First-principles data

MACE-MPA-0 (machine-learned potential) gives orthorhombic CsPbBr3 (space group Pnma) (-2% uniaxial strain along [001]) a ΔE vs. the undeformed cell of 0.717 meV per atom and a σ (uniaxial, tension positive) of -0.274 GPa. r2SCAN gives rhombohedral Lu6MoO12 (-2% uniaxial strain parallel to [0001]) a ΔE vs. the undeformed cell of 4.484 meV per atom and a σ (uniaxial, tension positive) of -5.125 GPa. MACE-MPA-0+D3(BJ) (machine-learned potential) gives cubic K2TeBr6 (space group Fm-3m) (-3% uniaxial strain parallel to [001]) a ΔE vs. the undeformed cell of 1.178 meV per atom and a σ (uniaxial, tension positive) of -0.357 GPa. PET-OMat-S (machine-learned potential) predicts that TiCoRhSi (space group Cmmm) (+2% biaxial strain in the (001) plane) has a ΔE vs. the undeformed cell of 12.00 meV per atom and a half-trace of the in-plane stress tensor (compression negative) of 7.363 GPa. PET-OMat-S+D3(BJ) (machine-learned potential) predicts that fcc Ar (space group Fm-3m) (+1.6% biaxial strain in the (111) plane) has a ΔE vs. the undeformed cell of 0.261 meV per atom and a half-trace of the in-plane stress tensor (compression negative) of 0.081 GPa. r2SCAN gives Au1 Cu1 Pd6 (space group P4/mmm) (-2.4% uniaxial strain parallel to [001]) a ΔE vs. the undeformed cell of 2.383 meV per atom and a σ (uniaxial, tension positive) of -1.908 GPa. r2SCAN predicts that Cr1 Pt7 (space group I4/mmm) (-3% uniaxial strain parallel to [001]) (remark: doubtful) has a ΔE vs. the undeformed cell of 7.713 meV per atom. LDA predicts that B1 N1 (space group F-43m) ((111)-plane biaxial strain: -2%) has a ΔE vs. the undeformed cell of 16.57 meV per atom and a half-trace of the in-plane stress tensor (compression negative) of -23.74 GPa.